Simulation summary

crystal; system; functional; remark; momentum-transfer cross section at 100 eV [Å²]
single gas-phase pair of neutral Mn and Ir atoms; collision treated classically, repulsive wall only, lowest state found, as a function of relative translational energy; scalar-relativistic CCSD(T); "not checked against measurements; less sure, as one determinant describes the pair poorly"; 4.04